According to r²SCAN, TiFe2Cd (P4/mmm) (remark: doubtful: it relaxed to a cell whose proportions differ from the given one's by over 8%) has a bulk elastic modulus of 110 GPa.

According to GGA-PBEsol, intermetallic TaNi7 (P-6m2, #187) has a bulk elastic modulus of 236 GPa.

At the PET-OMAD-S (machine-learned potential) level, V3C (Cmcm) shows a bulk elastic modulus of 241 GPa.

At the PET-OMat-S (machine-learned potential) level, intermetallic Mn2Fe3Rh2Ni3 (P4/mmm, #123) shows a bulk elastic modulus of 96 GPa.

At the SevenNet-0 (machine-learned potential) level, Y4Co2Sn5 (C2/m) shows a bulk elastic modulus of 73 GPa.

At the PET-OMAD-S (machine-learned potential) level, PtPdHgIn (Pmmm) shows a bulk elastic modulus of 147 GPa.

At the GGA-PBEsol level, intermetallic FePt3Ni2 (Cmmm, #65) shows a bulk elastic modulus of 246 GPa.

At the PET-MAD-S 1.6 (machine-learned potential) level, intermetallic ZnTiPt6 (P4/mmm, #123) shows a bulk elastic modulus of 192 GPa.

According to HISS, the indium chromium gallium fluoride InCrGaF6 (C2, #5) has a bulk elastic modulus of 30 GPa.

At the MACE-MPA-0 (machine-learned potential) level, intermetallic Lu4AuCu2Ga (R-3m, #166) shows a bulk elastic modulus of 79 GPa.

According to SevenNet-0 (machine-learned potential), intermetallic BaMg2La (Fm-3m, #225) has a bulk elastic modulus of 23 GPa.

At the MACE-MPA-0 (machine-learned potential) level, Ru2PtAl3 (Cmmm) shows a bulk elastic modulus of 222 GPa.